GaInZnO₄ (R3m), bismuth replacing indium by DFT-r2SCAN -> QTAIM charge of the Bi atom with the defect in the +2 charge state 2.57 e, QTAIM charge of the Bi atom with the defect in the +1 charge state 2.20 e, QTAIM charge of the Bi atom with the defect in the 0 charge state 1.95 e
B substituting for one Al atom at a depth of 5.4 Å in Al-terminated Al₃Ti(110) by BEEF-vdW on rescaled rev-vdW-DF2 geometries (remark: the same calculation in rev-vdW-DF2 missed its lab check on pure metals) -> substitutional incorporation energy (B source: gaseous BH₃ minus 3/2 H₂, Al sink: crystalline Al) 1.14 eV
bare Mo(110) surface, MoCl5 adsorbed on a full inhibitor layer of trimethoxy(propyl)silane (bound by Si(nPr)(OMe)3 → SiC5H13O2* + CH2O* + ½ H2; 2.0 per nm²), less one molecule per cell,, 1.54 nm² of surface per supercell by r2SCAN+rVV10 (remark: not checked against measurements) -> energy of molecular adsorption, with negative values meaning bound -7.28 eV
a-HfO₂ with a surface OH coverage of 6.7 per nm², reaction O-H* + HfCp(NMe2)3 → O-Hf(C5H5)(NMe2)2* + HNMe2 (HfCp(NMe2)3 = (cyclopentadienyl)tris(dimethylamido)hafnium) at a full inhibitor layer of butanethiol (bound by BuSH + OH* → C4H9S* + H2O; 3.3 per nm²), less one molecule per cell,, 1.19 nm² surface unit cell, gas-phase pressure of 10 Pa by transition-state theory on HSE06-D3(BJ)//r2SCAN+rVV10 (remark: not checked against measurements; an unconfirmed saddle; one patch of a glass that a learned potential made; the separated products may be too high; with estimated vibrations) -> lg(r_net / s⁻¹) per site, competing pathways excluded, T = 150 °C 3.8, lg(r_net / s⁻¹) per site, competing pathways excluded, T = 250 °C 1.9, lg(r_net / s⁻¹) per site, competing pathways excluded, T = 350 °C 0.5
amorphous Ru₅₀Ta₅₀ with an Ta vacancy, mean across local environments, one per site by RPBE on r2SCAN geometries (remark: not checked against measurements; a learned potential made the glass; only 2 sites gave a value; sites were chosen for an easy hop of the host's atom) -> barrier for a nearby tantalum atom to jump into the vacant site 0.78 eV
vitreous Al₂O₃, reaction Al-O + H2 → Al-H + H-O of one molecule with one Al-O bond, single representative site, originally r(Al–O) = 1.83 Å, 5 O on the target Al, 3 Al on the leaving O, angles to the bond 98°/107°, molecule alongside prior to reaction by r2SCAN+rVV10 (remark: a learned potential made the glass) -> distance of the departing oxygen atom from the attacked aluminum atom 1.86 angstrom, separation between the Al under attack and the incoming molecule's attacking H 2.44 angstrom, distance between the molecule's attacking and transferred hydrogen atoms 0.75 angstrom, r(leaving O···transferred H) 1.88 angstrom
gaseous Si(nBu)Cl2⁺, singlet, cation of: butyldichlorosilicon by ωB97X-D3(BJ) -> Si(center)–C(ligand) distance 1.827 angstrom, Si(center)–Cl(ligand) distance 1.973 angstrom, angle subtended at Si by C and Cl 121 °, chlorine–silicon–chlorine angle 115 °
clean GaN(0001)-2×2 with Ga adatoms, reaction N2H4(g) → NH2* + NH2* (dissociative adsorption; NH2 goes to the Ga rest atom and NH2 to the Ga adatom) at an adatom and the nearest rest atom (bare Ga and bare Ga), 1.05 nm² cell by r2SCAN+rVV10 (remark: this method missed its lab check on barriers) -> activation energy with respect to the adsorbed reactant 1.15 eV, energy of the transition state above the separated reactants -0.75 eV, energy barrier of the reverse step 3.18 eV